| formula | symmetry | system | theory | result |
|---|---|---|---|---|
| hexagonal samarium niobium sulfide SmNb4S8 | P63/mmc, hexagonal | (0001) slab | r²SCAN | surface formation energy 0.8 J/m^2 |
| chalcopyrite ZnSnN2 | - | (102) slab | r²SCAN | surface formation energy 1.8 J/m^2 |
| InGaI4 | Pnna | - | r2SCAN+rVV10 | ΔHf -0.6 eV per atom |
| Cs4Li4Cu2Ga2Se5S3 | P1 | - | r²SCAN | cell volume per atom 25 Å³/atom |
| monoclinic Li2Ba2Mg2Al2GeSiN8 | C2, monoclinic | - | r²SCAN | cell volume per atom 13 Å³/atom |
| rhombohedral Ti2MoSi(PO4)6 | R3, rhombohedral | - | r2SCAN+U+rVV10 | cell volume per atom 13 Å³/atom |
| tetragonal Sc2HfPt3SnSb2 | I-4m2, tetragonal | - | HSE | theoretical energy gap 1.0 eV |
| TiPt12In3 | P4/mmm | - | r²SCAN | ΔHf -0.6 eV per atom |
| Heusler Ru2NbAl | - | - | r²SCAN | ΔHf -0.7 eV per atom |
| Ca3Mg5F16 | P2/c | - | r2SCAN+rVV10 | cell volume per atom 12 Å³/atom |
| orthorhombic barium tantalum selenide BaTa2Se4 | Pbcm, orthorhombic | - | r2SCAN+rVV10 | cell volume per atom 25 Å³/atom |
| orthorhombic nickel lead germanide NiPbGe | Cmcm, orthorhombic | - | r²SCAN | cell volume per atom 20 Å³/atom |
| orthorhombic rhodium thallium arsenide Rh2TlAs2 | Amm2, orthorhombic | - | r²SCAN | ΔHf -0.4 eV per atom |
| monoclinic La5Ni2Pd2In intermetallic | P2/m, monoclinic | - | r²SCAN | rigidity modulus 16 GPa; E-modulus 44 GPa |
| NiPt3Al6 | P3m1 | - | r²SCAN | net magnetization 0.0 μB/atom |
| monoclinic platinum silver gallium boride Pt10Ag7GaB2 | Cm, monoclinic | - | r²SCAN | rigidity modulus 46 GPa; E-modulus 126 GPa |